1. breaking of the Si-O bond in a cluster model of SiO2, Si(OSiH3)2(OH)-OH, on reaction with H3PO4 in the aqueous phase, 3 further explicit waters, etchant at 1 mol/L, associative path: LC-ωPBE-D3(BJ)/SMD//B3LYP-D4 (remark: this method missed its lab check; in ωB97M-V/SMD it lies below a neighboring minimum, so is no barrier from that side) Gibbs free energy of the second transition state (H transfer) relative to the separated reactants at 25 °C 50.9 kJ/mol
2. wet-etch step in which aqueous H3O⁺ hydrolyzes the Si-C bond of a Si(OH)2F-CH2SiH3 cluster representing SiC or SiCO, 3 further explicit waters, etchant at 1 mol/L, direct path with no adduct: ωB97M-V/C-PCM//B3LYP-D4 (remark: this method missed its lab check; no saddle was found, so a constrained structure stands in for it; probably too high, as the hydronium must stay beside the bond) Gibbs energy of the second transition state relative to the separated reactants (Si-O forms, Si-C breaks and H transfer, 25 °C) 169.7 kJ/mol